[PBEsol] In2BiSbTe4 [C2/m]: average nearest-neighbor distance at the 6-coordinate In site = 3.189 Å
[PBE+D3(BJ)] In2 Sb2 Se1 Te5 [Pm]: average nearest-neighbor distance at the 6-coordinate In site = 2.963 Å
[PBEsol] Ge2 In1 Sb3 Se4 Te4 [Cm]: average nearest-neighbor distance at the 6-coordinate In site = 2.992 Å
[PBEsol] indium (In) [C2/m]: average nearest-neighbor distance at the 6-coordinate In site = 3.129 Å
[PBE] Cl5 In2 Na3 [C2/m]: average nearest-neighbor distance at the 6-coordinate In site = 3.183 Å
[PBEsol] Y6InAlN8 [C2/m]: average nearest-neighbor distance at the 6-coordinate In site = 2.349 Å
[PBEsol] In1 N2 Sc1 [C2/m]: average nearest-neighbor distance at the 6-coordinate In site = 2.308 Å
[PBE] Ga3 In1 O6 [Cm]: average nearest-neighbor distance at the 6-coordinate In site = 2.178 Å
[PBEsol] Al1 In2 N3 [C2/c]: average nearest-neighbor distance at the 6-coordinate In site = 2.293 Å
[PBEsol] Al2 In1 N6 Sc3 [C2/m]: average nearest-neighbor distance at the 6-coordinate In site = 2.283 Å
[PBEsol] Cu1 In1 O8 W2 [P2]: average nearest-neighbor distance at the 6-coordinate In site = 2.153 Å
[PBE] indium niobate (InNbO4) [P2_1/c]: average nearest-neighbor distance at the 6-coordinate In site = 2.262 Å
[r2SCAN] Al1 In1 N2 [C2/m]: average nearest-neighbor distance at the 6-coordinate In site = 2.251 Å
[PBEsol] Ge1 In2 O7 Si1 [Cm]: average nearest-neighbor distance at the 6-coordinate In site = 2.176 Å